First-principles data

A surface Cu atom (bonded to 9 Cu, and to Zn of the adsorbate; level with the adsorbate-free surface's top heavy atom; one of 3 alike) beside the adsorbed product of the step ZnEt* → Zn* + Et* (earlier: ZnEt2 dissociates at its bond to Et) on pristine Cu(111) (adsorbed at an areal density of 1.14/nm²) was studied in r2SCAN+rVV10 (remark: the product may have lower forms), where its minimum bond distance r_min(Cu–Cu) equals 2.48 Å, its upper end of the Cu–Cu bond-length range equals 2.57 Å and its distance from surface Cu to the bonded Zn atom of the adsorbate equals 2.43 Å.